1. Rb4VS4 (P42/nmc): HSE06 theoretical least direct gap 2.06 eV
2. SmZn3P3 (P63/mmc, hexagonal): HSE06 (remark: 4f levels left out) theoretical least direct gap 1.79 eV
3. RbTlCdCl6 (P312, trigonal): r²SCAN+rVV10 theoretical least direct gap 2.87 eV, theoretical band gap with spin-orbit coupling 2.83 eV
4. Cs2Sb4S7 (P21/c, monoclinic): HSE06 theoretical least direct gap 2.28 eV, theoretical band gap with spin-orbit coupling 2.25 eV, theoretical least direct gap with spin-orbit coupling 2.26 eV
5. MgCr2O2(PO4)2 (P1, triclinic): HSE06 theoretical least direct gap 1.37 eV
6. NaCu2TeCl8 (P-1, triclinic): HSE06 theoretical least direct gap 0.87 eV, theoretical band gap with spin-orbit coupling 0.82 eV
7. Na2MnPuSe4 (P2/m, monoclinic): HSE06 theoretical least direct gap 0.39 eV
8. RbMnIBr2 (P21/m, monoclinic): HSE06 theoretical least direct gap 4.60 eV, theoretical band gap with spin-orbit coupling 4.44 eV
9. Ba2HfOS3 (Immm, orthorhombic): HSE06 theoretical least direct gap 2.64 eV, theoretical band gap with spin-orbit coupling 2.61 eV, theoretical least direct gap with spin-orbit coupling 2.61 eV
10. NaLiMn(CO3)(PO4) (P21, monoclinic): HSE06 theoretical least direct gap 2.88 eV
11. InPTe4 (P-42c, tetragonal): HSE06 theoretical least direct gap 1.03 eV, theoretical band gap with spin-orbit coupling 0.98 eV, theoretical least direct gap with spin-orbit coupling 1.00 eV
12. SrAu2(SO4)4 (C2/c, monoclinic): HSE06 theoretical least direct gap 3.56 eV, theoretical band gap with spin-orbit coupling 3.58 eV, theoretical least direct gap with spin-orbit coupling 3.63 eV